Simulation summary

Within HSE06-D3(BJ)//r2SCAN+rVV10, the etch step (*O)SiF3 + H2O(g) → *OH + SiF3(OH)(g) (H2O breaking the last Si-O back bond; once the site has reacted with 1 HF) on a-SiO2 with 4.1 F atoms/nm² (Si site with initial Si-F bond lengths of 1.56, 1.57 and 1.57 Å and Si-O of 1.61 Å, cleavage of the 1.61 Å bond, 1.45 nm² surface cell) (remark: r2SCAN+rVV10 missed its lab check on barriers; one patch of a glass that a learned potential made; one site of one small amorphous model; the surface is metastable, as it has a lower form) is found to have an activation energy Ea with respect to the adsorbed reactant state of 0.94 eV, an energy of the transition state with respect to the infinitely separated reactants of 0.67 eV, a reverse activation barrier with respect to the adsorbed final state of 1.21 eV and an overall Ea (max. rise from any state to a later one, incl. desorption) of 0.94 eV.
The reaction SiCl2(g) + Cl* → SiCl3* (insertion in a surface bond) at a surface Si atom on Cl-covered Si(001)-2×1, strained by +3.0% in its plane (2.51 nm² cell) was studied in HSE06-D3(BJ)//r2SCAN+rVV10 (remark: not checked against measurements), where its energy barrier measured from the adsorbed state equals 0.27 eV, its ETS − E(separated reactants) equals -0.09 eV, its ΔE‡_rev equals 1.83 eV and its overall barrier height, largest energy difference between any state and a later, higher one equals 0.27 eV.